According to strained cells' levels (r²SCAN, without spin-orbit coupling), Ba3CoC3N3 [P63/m] has a deformation potential E_def of the valence band of 1.7 eV. According to an independent-particle absorption spectrum (r²SCAN, shifted to HSE06's gap), Mg2GeO4 [Cmc21] (gap: HSE06, wavelength: 420, thickness: 500) has a computed absorption onset offset E_onset − Eg of 0.19 eV, an index of refraction at 420 nm of 1.82 and a birefringence at a wavelength of 420 nm of 0.023. In experiments on Mg2GeO4 (spinel, Fd-3m), the refractive index is 1.768 (at 589 nm). At the r²SCAN+rVV10 level, InZr [P4/mmm] shows an incompressibility of 104 GPa. According to Meep, on r²SCAN+rVV10, Bi2Rh3La2 [Pmmn] has an extinction ratio of the wire-grid polariser at a wavelength of 365 nm of 28.2 dB and a transmittance of the wire-grid polariser at a wavelength of 365 nm of 65 %. According to G0W0@r²SCAN, α-Ta2C [P-3m1] has a G0W0 electron lifetime at 2 eV of 12.3 fs, an electron λ_inel (2 eV, G₀W₀) of 9.0 nm, an electron λ_inel (5 eV, G₀W₀) of 1.1 nm, a quasihole lifetime at 2 eV from one-shot GW of 10.9 fs and an inelastic scattering length of holes at 2 eV in the G0W0 approximation of 3.4 nm. According to r2SCAN, a (211)-oriented Heusler AlVNi2 surface (nonmagnetic calculation) has a work function Φ of 4.32 eV. At the derived from AMSET without the carriers' screening of phonons (r²SCAN's bands fitted to HSE06's, with spin-orbit coupling), and from the phonons' Boltzmann equation (r²SCAN+rVV10) level, GaCuSr2O3S [P4/nmm] shows a maximum p-type thermoelectric figure of merit at 600 K (κL scaled from 300 K) of 0.105. According to r²SCAN+rVV10, CuGePS [Pca21] has a computed Kane energy EP of the lowest direct interband transition of 0.00 eV. At the r²SCAN+rVV10 level, a (211)-oriented In2CdGeAs4 surface [I-42m] shows a surface energy γ of 0.77 J m⁻². According to r2SCAN, VNdO4 [I41/amd] (remark: 4f moments left out) has a net magnetic moment μ of 0.00 Bohr magnetons per atom. According to rev-vdW-DF2, HfZrS6 [Pm] has a volume of 20.6 Å³ per atom. At the Meep, on r²SCAN with the gap of HSE06 level, CuCaO2 [P4/mmm] (gap: HSE06, wavelength: 223, period: 100, width: 30, height: 150) shows an extinction ratio of the wire-grid polariser at a wavelength of 223 nm of 11.3 dB and a transmittance of the wire-grid polariser at a wavelength of 223 nm of 51 %. According to r2SCAN, a (010)-oriented AlZnAsSe surface [Pmn21] has a surface energy γ of 0.37 J m⁻². According to r²SCAN+rVV10, Al2CaO4 [P21/m] has an E_form of -3.38 eV atom⁻¹. Measurements on Al2CaO4 (P21/c) find a formation enthalpy of -2326.3 kJ/mol (298.15 K). At the r2SCAN level, a (110)-oriented SnMg2GeN4 surface [Pmn21] shows a surface energy γ of 1.70 J m⁻². At the Boltzmann equation in the hybrid HSE06, with Ir's mass set to 56 level, IrFeO4 [Cmmm] (temperature: 300, mass of: Ir, mass: 56.0) (remark: without scattering by spins) shows a HSE06 phonon thermal conductivity in the b direction at 300 K from Boltzmann transport theory with one element's mass artificially altered of 24.10 W/m-K and a κ_lat,c (300 K, BTE, HSE06, mass substitution on one element) of 37.22 W/m-K. At the HSE06 level, irarsite (IrAsS) [P213] shows a computed lowest direct bandgap of 2.91 eV. At the a photodiode's simulation (drift-diffusion, with HSE06's gap and AMSET on r²SCAN's bands) level, ZnCN2 [I-42d] shows a photodetector bandwidth of 1.35 GHz, an efficiency-bandwidth product of 1.35 GHz, a saturation photocurrent density of 64.82 A/cm² and a QE at 193 nm of 100 %. At the r²SCAN+D4 level, rhombohedral Sb2Te3 [R-3m] (temperature: 300) shows a lattice contribution to the c-axis thermal conductivity at 300 K from Boltzmann transport theory at the r2SCAN level of 0.61 W/m-K. Experiment gives it a thermal conductivity of 1 W/(m K) (along c, bulk, approximate). At the rev-vdW-DF2 level, HfZrSeS5 [Pm] shows a volume of 21.2 Å³ per atom. At the r2SCAN level, Cs2Ce2Te5 [Cmce] shows an inverse absorption coefficient α⁻¹ at 30.4 nm from time-dependent density functional theory of 64.2 nm, an inverse absorption coefficient α⁻¹ at 58.4 nm from time-dependent density functional theory of 18.8 nm, a R(30.4 nm) from TDDFT of 0.20 % and a R(58.4 nm) from TDDFT of 3.2 %. At the r2SCAN level, Ga2GeO5 [P-1] shows an E_form of -1.97 eV atom⁻¹. At the r²SCAN+rVV10, for the best-conducting or the mean polarisation level, BiSnHo [Cmcm] shows a lowest plasmon resonance energy (max-conductivity or avg. polarization) of 14.29 eV. At the derived from displacements and Berry phases for the dielectric response (r²SCAN+U) level, gamma-MoCuO4 [P-1] shows a lowest polar phonon frequency of 93 1/cm.